Calculated properties

Crystal, Symmetry, Case, Theory, Remark, Result
"indium zinc oxide (amorphous, 1 In per 1 Zn)", -, "O atom (neighbours Zn at 1.96 Å (which has 3 O), Zn at 1.98 Å (4 O), Zn at 2.17 Å (4 O), In at 2.18 Å (6 O); 2.78 Å from the defect) at interstitial H (charge -1; as H on metal; nearest metals Zn at 1.7 Å, In at 1.9 Å, Zn at 2.9 Å, Zn at 3.3 Å and Zn at 3.4 Å)", DFT (r2SCAN), "not checked against measurements; a learned potential made the glass; usually not the lowest form at this charge; includes a lasting rearrangement of the glass; without the cell's charged background, about 0.2 eV higher per unit of positive charge; with the core hole its sign may differ", initial-state ΔBE(O 1s) vs. the O mean in the defect-free film 0.38 eV; initial-state ΔBE(O 1s) vs. the same atom without the defect 0.59 eV
"indium gallium oxide (amorphous, 1 In per 2 Ga)", -, "O atom (bonded to 3 In and 1 Ga; 2.78 Å from the defect) at an O vacancy holding one H (charge -1; as H on metal; the missing O was bonded to 1 In and 2 Ga; nearest metals Ga at 1.5 Å, In at 1.6 Å, Ga at 2.3 Å, Ga at 3.3 Å and In at 3.4 Å)", LAK on r2SCAN geometries, "such values missed their lab check; a learned potential made the glass; metals trap two of the electrons, and in HSE06 such forms are almost never as stable as charge +1", ¹⁷O quadrupolar coupling constant C_Q 1.81 MHz
V_O near the a-SiO₂/β-Ga₂O₃(2̄01) interface, -, "layer: amorphous SiO₂, distance from interface 2: 1.3 Å, bonded atoms: 2 Si", DFT (r2SCAN), one site in one model; shallow levels aren't counted, stable charge state at E_F = VBM of β-Ga₂O₃ 2 e; favored defect charge state with the Fermi level at E_C of β-Ga₂O₃ 0.00 e
W in place of one Ru atom 4.4 Å below the Ru(10-11) surface, -, -, RPBE on rescaled rev-vdW-DF2 geometries, the same calculation in rev-vdW-DF2 missed its lab check on pure metals, "E_sub (W replacing Ru, solid W and Ru as references) -0.26 eV"
"gallium zinc oxide (amorphous, 1 Ga per 2 Zn)", -, "O atom (bonded to 1 Ga and 2 Zn; 3.19 Å from the defect) at an O vacancy holding two H (charge +2; as one H on metal and a hydroxyl; the missing O was bonded to 1 Ga and 3 Zn; nearest metals Ga at 1.7 Å, Zn at 2.3 Å, Zn at 2.8 Å, Zn at 3.0 Å and Zn at 3.4 Å)", LAK on r2SCAN geometries, such values missed their lab check; a learned potential made the glass, ¹⁷O quadrupolar coupling constant C_Q 4.25 MHz
"indium zinc oxide (amorphous, 1 In per 3 Zn)", -, "O atom (bonded to 3 In; to 3 In and 1 Zn without the defect; 1.98 Å from the defect) at interstitial H (charge -1; as a hydroxyl; nearest metals In at 2.4 Å, In at 2.5 Å, Zn at 2.6 Å, Zn at 2.8 Å and In at 3.0 Å)", DFT (r2SCAN), "not checked against measurements; a learned potential made the glass; it may ionize in a larger cell; metals trap two of the electrons, and in HSE06 such forms are almost never as stable as charge +1; without the cell's charged background, about 0.2 eV higher per unit of positive charge; with the core hole its sign may differ", initial-state ΔBE(O 1s) vs. the O mean in the defect-free film -0.36 eV; initial-state ΔBE(O 1s) vs. the same atom without the defect 0.11 eV
non-crystalline Al₂O₃ layer over a non-crystalline SiO₂ underlayer, -, Al atom (bonded to 3 O at 1.74 to 1.89 Å and 1 Al at 2.67 Å; 1.4 Å from the defect's centre; at the interface) at an O vacancy (charge 0; 0.5 Å into the amorphous Al2O3 from the interface) in a stack, HSE06 ΔSCF, atoms' shifts narrowly missed their lab check; one small model of the interface; the frozen core made Al's shifts 12% off in test molecules, Al 2p core-level shift (CLS) referenced to the same atom in the defect-free cell -0.53 eV
amorphous In-Ga-Zn oxide (In:Ga:Zn = 2:1:3), -, "Ga atom (with a share of the trapped electrons; neighbours O at 1.87, 1.88 and 1.92 Å; nearest metal Zn at 2.39 Å; 3.56 Å from the defect) at an O vacancy holding one H (charge -1; as H on metal; the missing O was bonded to 1 In and 3 Zn; nearest metals Zn at 2.0 Å, Zn at 2.2 Å, In at 2.2 Å, Zn at 2.4 Å and Zn at 3.2 Å)", HSE06 ΔSCF on r2SCAN geometries, "not checked against measurements; a learned potential made the glass; it may ionize in a larger cell; metals trap two of the electrons, and in HSE06 such forms are almost never as stable as charge +1; without the cell's charged background, about 0.2 eV higher per unit of positive charge", ΔBE(Ga 2p) relative to the Ga mean in the defect-free film -0.73 eV
wurtzite-phase AlN(0001) layer between two platinum (111) contacts held at the same potential, -, "8 cation planes thick, fcc Pt strained to fit the film, abrupt single-domain model, with 1/3 N added for each outermost cation at its top interface, at the top electrode", PBEsol on r2SCAN+rVV10 geometries, the same calculation in r2SCAN+rVV10 missed its lab check; an electrode reconstructed; includes any change in the interface's bonding, ferroelectric modulation of the electron barrier height (polarisation away from minus towards the electrode) -0.42 eV
loss of one H from AlH₂(N(CH₃)₃)* to form AlH(N(CH₃)₃)* and H* on Al-terminated Ni₂Al₃(101̄1), -, -, harmonic transition-state theory on RPBE//rev-vdW-DF2, -, "200 °C forward rate constant, log10(k/s⁻¹) 10.4; 300 °C forward rate constant, log10(k/s⁻¹) 10.9; 400 °C forward rate constant, log10(k/s⁻¹) 11.3; log10 of the site-normalized backward rate constant in s⁻¹ at unit coverages, 300 °C 7.9"
"a-SiC:H (42 at.% H, Si₄₀C₄₄H₆₀)", -, "reaction Si-Si + HBr → Si-Br + H-Si of one molecule with one Si-Si bond, at one 2.39 Å bond picked for a low transition state, for a low product and as typical, with the attacked Si bonded to 2 C and 2 Si, and the leaving Si to 1 H, 2 C and 1 Si at angles of 98°, 116° and 116° to the bond", transition-state theory on r2SCAN+rVV10, not checked against measurements; the glass is a bond-switching model; no tunnelling or back reaction, "log10 of the pre-exponential factor in s⁻¹ at 900 °C, including the zero-point contribution 13.2"
zinc-blende GaP, F4̄3m, "Hg_Ga, charge 0, spin 1/2, about Cs symmetry, nucleus: P with 4 Ga at 2.36 to 2.37 Å, 3.76 Å from the atom with the most spin, mean of 2 alike", DD-PBE0 on HSE06 geometries, probably depends on the cell's size; sensitive to the k-mesh; the isotropic part lacks core polarization, isotropic ³¹P hyperfine coupling constant 12.6 MHz; ³¹P dipolar HFC A_dip (A∥ = A_iso + 2A_dip) 16.3 MHz